With r2SCAN+rVV10, we obtain for triclinic Ga2Te (space group P-1) a volumetric mass density of 5.64 g/cm^3, a formation energy with respect to competing phases of 48 meV atom⁻¹, a cohesive energy per atom of 3.08 eV atom⁻¹ and a total DOS at the Fermi energy of 0.14 per eV per atom.
With r2SCAN, we obtain for MgBeO2 (space group Pna21) a volumetric mass density of 3.00 g/cm^3, a formation energy with respect to competing phases of 103 meV atom⁻¹ and a cohesive energy per atom of 5.67 eV atom⁻¹.
With r2SCAN, we obtain for monoclinic ZnHfN (space group Pc) a volumetric mass density of 11.10 g/cm^3, a formation energy with respect to competing phases of 59 meV atom⁻¹, a cohesive energy per atom of 5.43 eV atom⁻¹ and a total DOS at the Fermi energy of 0.19 per eV per atom.
With r2SCAN, we obtain for rhombohedral FeAuSi2 (space group R-3m) a volumetric mass density of 8.72 g/cm^3, a formation energy with respect to competing phases of 276 meV atom⁻¹, a cohesive energy per atom of 4.29 eV atom⁻¹ and a total DOS at the Fermi energy of 0.31 per eV per atom.
Calculations on tetragonal SrW3 (space group P4/nmm) with r2SCAN yield a volumetric mass density of 10.28 g/cm^3, a formation energy with respect to competing phases of 100 meV atom⁻¹, a cohesive energy per atom of 6.32 eV atom⁻¹ and a total DOS at the Fermi energy of 0.45 per eV per atom.
Calculations on rhombohedral Al3MoO6 (space group R-3) with r2SCAN+U yield a volumetric mass density of 4.81 g/cm^3 and a formation energy with respect to competing phases of 87 meV atom⁻¹.
With PBEsol, we obtain for orthorhombic WAsBr (space group Pnma) a volumetric mass density of 8.49 g/cm^3, a formation energy with respect to competing phases of 212 meV atom⁻¹ and a total DOS at the Fermi energy of 0.12 per eV per atom.
Calculations on monoclinic BaNiC (space group C2/m) with r2SCAN yield a volumetric mass density of 5.84 g/cm^3, a formation energy with respect to competing phases of 148 meV atom⁻¹, a cohesive energy per atom of 4.74 eV atom⁻¹ and a total DOS at the Fermi energy of 0.42 per eV per atom.
Calculations on monoclinic Zn3HfS5 (space group Pm) with r2SCAN+rVV10 yield a volumetric mass density of 4.86 g/cm^3, a formation energy with respect to competing phases of 99 meV atom⁻¹ and a cohesive energy per atom of 4.16 eV atom⁻¹.
With r2SCAN, we obtain for monoclinic YZn2MoO6 (space group Pc) a volumetric mass density of 5.66 g/cm^3, a formation energy with respect to competing phases of 63 meV atom⁻¹ and a cohesive energy per atom of 5.33 eV atom⁻¹.
With r2SCAN, we obtain for tetragonal Y5C (space group I4/m) a volumetric mass density of 4.36 g/cm^3, a formation energy with respect to competing phases of 59 meV atom⁻¹, a cohesive energy per atom of 4.85 eV atom⁻¹ and a total DOS at the Fermi energy of 0.83 per eV per atom.
With r2SCAN+rVV10, we obtain for HfO(NO3)2 (space group C2/c) a volumetric mass density of 4.46 g/cm^3, a formation energy with respect to competing phases of 44 meV atom⁻¹ and a cohesive energy per atom of 4.91 eV atom⁻¹.